First-principles data

Si3N4(0001) (β phase) covered by NH2 at 6.0 per nm² and NH at 6.0 per nm², etch step (*N)2SiF2 + H(g) → (*N)SiF2• + *NH (H• breaking the Si-N back bond, from the N side; once the site has reacted with 1 HF; the site also has a dative bond to *NH2), A = 1.50 nm² per surface cell
functional: r2SCAN+rVV10
remark: this method missed its lab check on barriers; semilocal DFT tends to lower or remove radicals' barriers
activation barrier relative to the adsorbed state: 0.57 eV
overall barrier (largest rise from any state to a later one): 0.57 eV